Computed values

We ran DFT (PBEsol) on AlPb2TaO6 (space group Fm-3m) and found that its ΔH<sub>f</sub> is -2.28 eV atom⁻¹.
When tetragonal Ga<sub>2</sub>Cu<sub>2</sub>Sr (space group #129) is calculated with MACE-MPA-0 (machine-learned potential), the ΔH<sub>f</sub> is -0.30 eV atom⁻¹.
We ran DFT (r2SCAN) on tetragonal PbCuAg<sub>2</sub>Se<sub>4</sub> (space group #82) and found that its ΔH<sub>f</sub> is -0.20 eV atom⁻¹.
When hexagonal MoCrP<sub>2</sub> (space group #187) (6% unlike-species pairs, P-6m2 ordering) is calculated with DFT (PBEsol), the ΔH<sub>f</sub> is -0.65 eV atom⁻¹.
We ran optB86b-vdW on monoclinic SnTaZrSe<sub>6</sub> (space group #8) (remark: doubtful: it includes the strain energy of another functional's geometry) and found that its ΔH<sub>f</sub> is -0.81 eV atom⁻¹.
We ran DFT-LDA on monoclinic ordered K<sub>1.5</sub>Rb<sub>1.5</sub>H<sub>2</sub>F (space group #5) (remark: doubtful: it includes the strain energy of another functional's geometry) and found that its ΔH<sub>f</sub> is -1.26 eV atom⁻¹.
We ran optB88-vdW on tetragonal WTi<sub>2</sub>Ge<sub>2</sub> (space group #127) and found that its ΔH<sub>f</sub> is -0.43 eV atom⁻¹.
We ran DFT (r2SCAN) on tetragonal Rh<sub>2</sub>MnSb (space group #139) and found that its ΔH<sub>f</sub> is -0.50 eV atom⁻¹.
When Fe2NiB3 (space group R32) is calculated with DFT-LDA (remark: doubtful: it includes the strain energy of another functional's geometry), the ΔH<sub>f</sub> is -0.18 eV atom⁻¹.
We ran DFT-LDA on hexagonal niobium(IV) selenide (space group #194) (remark: doubtful: it includes the strain energy of another functional's geometry) and found that its ΔH<sub>f</sub> is -0.88 eV atom⁻¹.
We ran hybrid DFT (HSE06) on tetragonal ZnPbSTe (space group #119) and found that its ΔH<sub>f</sub> is -0.33 eV atom⁻¹.
We ran rVV10 on monoclinic ordered Mg<sub>0.5</sub>Cd<sub>0.25</sub>Zn<sub>0.25</sub>Se (space group #8) (remark: doubtful: it includes the strain energy of another functional's geometry) and found that its ΔH<sub>f</sub> is -0.93 eV atom⁻¹.
We ran PET-OMat-S (machine-learned potential) on Mg4CdSnS6 (space group P2/m) and found that its ΔH<sub>f</sub> is -1.07 eV atom⁻¹.
We ran DFT (r2SCAN) on Fe6Sc2N (space group P4/mmm) (remark: doubtful) and found that its ΔH<sub>f</sub> is -0.08 eV atom⁻¹.
We ran N12 on monoclinic In<sub>3</sub>AuCu (space group #10) (remark: doubtful: it includes the strain energy of another functional's geometry) and found that its ΔH<sub>f</sub> is 0.00 eV atom⁻¹.
When NbTa2W5 (space group Pm) is calculated with r2SCAN+SOC (remark: doubtful: it includes the strain energy of another functional's geometry), the ΔH<sub>f</sub> is -0.06 eV atom⁻¹.
We ran hybrid DFT (HSE06) on monoclinic Sn<sub>4</sub>AuAg<sub>2</sub> (space group #12) (remark: doubtful: it includes the strain energy of another functional's geometry) and found that its ΔH<sub>f</sub> is 0.03 eV atom⁻¹.
When trigonal Al<sub>2</sub>Co<sub>7</sub> (space group #164) (FM ordering) is calculated with DFT (PBEsol), the ΔH<sub>f</sub> is -0.17 eV atom⁻¹.
When rhombohedral Co<sub>3</sub>Mn (space group #166) is calculated with optB88-vdW (remark: doubtful: it includes the strain energy of another functional's geometry), the ΔH<sub>f</sub> is 0.13 eV atom⁻¹.
When hexagonal ordered Cu<sub>5</sub>Al<sub>0.5</sub>In<sub>0.5</sub> (space group #189) is calculated with revTPSS, the ΔH<sub>f</sub> is -0.05 eV atom⁻¹.
When D03 SnCu<sub>3</sub> is calculated with DFT (PBEsol), the ΔH<sub>f</sub> is 0.04 eV atom⁻¹. When SnCu3 (ε) is measured, the formation enthalpy is -31 kJ/mol (298 K).
When tetragonal AgCsC<sub>2</sub> (space group #131) is calculated with WC (remark: doubtful: it includes the strain energy of another functional's geometry), the ΔH<sub>f</sub> is 0.40 eV atom⁻¹.
We ran DFT-LDA on tetragonal Ga<sub>6</sub>PdBa (space group #123) (remark: doubtful: it includes the strain energy of another functional's geometry) and found that its ΔH<sub>f</sub> is -0.51 eV atom⁻¹.
When monoclinic Cu<sub>3</sub>YLa<sub>2</sub>O<sub>6</sub> (space group #12) is calculated with DFT (r2SCAN), the ΔH<sub>f</sub> is -2.57 eV atom⁻¹.